Calculated properties

Within DFT-r2SCAN, Hf3Mn4P4 (Immm) is found to have an elastic constant (C44) of 91.8 GPa, an elastic constant (C55) of 101 GPa and an elastic constant (C66) of 111 GPa.
C16H16O14U (P-1) was studied in r2SCAN+rVV10, where its elastic constant (C44) equals 6.2 GPa, its elastic constant (C55) equals 19.8 GPa, its elastic constant (C66) equals 12.1 GPa, its elastic constant (C14) equals -0.5 GPa, its elastic constant (C15) equals -6.1 GPa and its elastic constant (C16) equals -4.6 GPa.
Ca2Mg3Au2Ga (Cm) was studied in DFT-r2SCAN, where its elastic constant (C11) equals 70.9 GPa, its elastic constant (C12) equals 45.0 GPa, its elastic constant (C13) equals 27.6 GPa, its elastic constant (C22) equals 69.5 GPa, its elastic constant (C23) equals 51.0 GPa and its elastic constant (C33) equals 75.0 GPa.
Within DFT-r2SCAN, Zn₃RuMg₂ (R-3m, rhombohedral) is found to have an elastic constant (C11) of 155 GPa, an elastic constant (C12) of 66.1 GPa, an elastic constant (C13) of 65.4 GPa, an elastic constant (C33) of 220 GPa, an elastic constant (C44) of 50.8 GPa and an elastic constant (C14) of 13.1 GPa.